DFT results

Calculations on BiAlBa$_2$O$_6$ (I4/mmm) (on the lattice of Sr2AlBiO6) with WC yield a theoretical lowest direct band-gap energy E$_{dir}$ of 0.234 eV.